Q: What does vdW-DF3-opt2 give for TaWIr6 in P-6m2?
A: The DOS near E_F (about ±0.4 eV) is 0.468 states/eV per atom.